DFT results

Compound & Symmetry & Case & Theory & Remark & Result \\
\hline
monoclinic HfO2 & P21/c & Zr on Hf's site next to Zr on Hf's site, charge -1, spin 1/2, about C1 symmetry, nucleus: Hf with 7 O at 2.05 to 2.24 Å, 3.43 Å from the atom with the most spin & HSE06 hybrid DFT & - & net unpaired spin inside the atomic Voronoi polyhedron 0.020 electrons; s-orbital spin population in the atom's PAW sphere 0.001 electrons; d contribution to the site's PAW-sphere spin magnetisation 0.019 electrons \\
GaAs & - & Si$_\text{Ga}$–Vac$_\text{Ga}$ pair, charge 0, spin 1, about C1 symmetry, nucleus: Ga with 4 As at 2.45 to 2.52 Å, 5.95 Å from the atom with the most spin & HSE06 hybrid DFT & the ground state is unsure & net unpaired spin inside the atomic Voronoi polyhedron 0.024 electrons; s-orbital spin population in the atom's PAW sphere 0.005 electrons; atomic p spin population ρ$_{p}$ (PAW sphere) 0.015 electrons; d contribution to the site's PAW-sphere spin magnetisation 0.002 electrons \\
4H-SiC & P63mc & Sc on Si's site next to vanadium (V, which isn't a vacancy) on Si's site, 4H polytype, charge -1, spin 1/2, on the quasi-cubic site of Si and the quasi-cubic site of Si, about C1 symmetry, nucleus: Si with 4 C at 1.83 to 1.91 Å, 3.09 Å from the atom with the most spin & DD-PBE0 on HSE06 geometries & - & net unpaired spin inside the atomic Voronoi polyhedron 0.007 electrons \\
InGaZnO4 & P2/m & Os on Ga's site, Ga and Zn ordered in rows, charge 0, spin 3/2, about Cs symmetry, nucleus: Zn with 4 O at 1.96 to 2.01 Å, 3.54 Å from the atom with the most spin, mean of 2 alike & HSE06 hybrid DFT & - & net unpaired spin inside the atomic Voronoi polyhedron 0.008 electrons; s-orbital spin population in the atom's PAW sphere 0.002 electrons; atomic p spin population ρ$_{p}$ (PAW sphere) 0.002 electrons; d contribution to the site's PAW-sphere spin magnetisation 0.002 electrons \\
β-Si$_{3}$N$_{4}$ & P6$_{3}$/m, #176 & Ir$_\text{Si}$, charge -2, spin 1/2, about C1 symmetry, nucleus: Si with 4 N at 1.63 to 1.77 Å, 3.04 Å from the atom with the most spin & PBEsol on HSE06 geometries & the ground state is unsure & net unpaired spin inside the atomic Voronoi polyhedron 0.004 electrons \\
Si & - & Au$_\text{Si}$–Ga$_\text{Si}$ pair, charge +1, spin 1/2, about Cs symmetry, nucleus: Si with 4 Si at 2.33 to 2.36 Å, 6.14 Å from the atom with the most spin, mean of 2 alike & HSE06 hybrid DFT & - & net unpaired spin inside the atomic Voronoi polyhedron 0.029 electrons; s-orbital spin population in the atom's PAW sphere 0.001 electrons; atomic p spin population ρ$_{p}$ (PAW sphere) 0.011 electrons; d contribution to the site's PAW-sphere spin magnetisation 0.002 electrons \\
zircon-type HfSiO$_{4}$ & - & Bi$_\text{Hf}$, charge 0, spin 1/2, about D2d symmetry, nucleus: Si with 4 O at 1.62 to 1.63 Å, 3.67 Å from the atom with the most spin, mean of 4 alike & HSE06 hybrid DFT & - & net unpaired spin inside the atomic Voronoi polyhedron 0.003 electrons; s-orbital spin population in the atom's PAW sphere 0.001 electrons; atomic p spin population ρ$_{p}$ (PAW sphere) 0.002 electrons; d contribution to the site's PAW-sphere spin magnetisation 0.002 electrons \\
ZrHfO$_{4}$ & Pc, #7 & S$_\text{O}$, polar orthorhombic phase, Hf and Zr in alternate (001) planes, charge -1, spin 1/2, on the O site with 1 Hf and 2 Zr at a mean 2.11 Å, about C1 symmetry, nucleus: Zr with 6 O at 2.10 to 2.38 Å and 1 S at 2.37 Å, with the most spin & HSE06 hybrid DFT & - & net unpaired spin inside the atomic Voronoi polyhedron 0.391 electrons; s-orbital spin population in the atom's PAW sphere 0.030 electrons; d contribution to the site's PAW-sphere spin magnetisation 0.290 electrons; atomic f spin population ρ$_{f}$ (PAW sphere) 0.001 electrons \\
hexagonal La$_{2}$O$_{3}$ & P$\bar{3}$m1, #164 & Si$_\text{La}$, charge 0, spin 1/2, about Cs symmetry, nucleus: La with 7 O at 2.35 to 2.74 Å, 8.64 Å from the atom with the most spin & PBEsol on HSE06 geometries & this charge is never the stable one; probably depends on the cell's size & net unpaired spin inside the atomic Voronoi polyhedron 0.005 electrons \\
GaP & - & O$_\text{P}$–Zn$_\text{Ga}$ pair, charge -1, spin 1/2, about Cs symmetry, nucleus: Ga with 4 P at 2.36 to 2.37 Å, 3.94 Å from the atom with the most spin & PBEsol on HSE06 geometries & this charge is never the stable one & net unpaired spin inside the atomic Voronoi polyhedron 0.021 electrons \\
Ge & - & Bi$_\text{Ge}$–Vac$_\text{Ge}$ pair, at the measured lattice, charge -2, spin 1/2, about Cs symmetry, nucleus: Ge with 3 Ge at 2.44 to 2.45 Å and 1 Bi at 2.73 Å, 4.62 Å from the atom with the most spin, mean of 2 alike & HSE06 hybrid DFT & probably depends on the cell's size; sensitive to the k-mesh & net unpaired spin inside the atomic Voronoi polyhedron 0.022 electrons; s-orbital spin population in the atom's PAW sphere 0.001 electrons; atomic p spin population ρ$_{p}$ (PAW sphere) 0.013 electrons \\
monoclinic ZrO2 & P21/c & N on O's site next to Y on Zr's site, charge +1, spin 1/2, on the O site with 3 Zr at a mean 2.09 Å, about C1 symmetry, nucleus: Y with 6 O at 2.17 to 2.32 Å and 1 N at 3.02 Å, part of the defect, 3.02 Å from the atom with the most spin & r²SCAN on HSE06 geometries & - & net unpaired spin inside the atomic Voronoi polyhedron -0.001 electrons \\
zinc-blende SiGe & F-43m & Pd on Si's site, an ordered alloy, charge -1, spin 1/2, about C1 symmetry, nucleus: Si with 4 Ge at 2.40 to 2.41 Å, 3.99 Å from the atom with the most spin, mean of 2 alike & PBEsol on HSE06 geometries & not the lowest state that a search found; the ground state is unsure; sensitive to the k-mesh & net unpaired spin inside the atomic Voronoi polyhedron 0.017 electrons \\
MgO & - & Mn$_\text{Mg}$, charge +2, spin 3/2, about Oh symmetry, nucleus: Mn with 6 O at 1.93 Å, part of the defect and with the most spin & DD-PBE0 on HSE06 geometries & - & net unpaired spin inside the atomic Voronoi polyhedron 3.068 electrons \\
sapphire (Al$_{2}$O$_{3}$) & - & Hf$_\text{Al}$–Vac$_\text{Al}$ pair, charge -3, spin 1/2, about C1 symmetry, nucleus: Al with 6 O at 1.81 to 2.03 Å, 3.57 Å from the atom with the most spin & HSE06 hybrid DFT & - & net unpaired spin inside the atomic Voronoi polyhedron 0.004 electrons; s-orbital spin population in the atom's PAW sphere 0.003 electrons; atomic p spin population ρ$_{p}$ (PAW sphere) 0.002 electrons; d contribution to the site's PAW-sphere spin magnetisation 0.001 electrons \\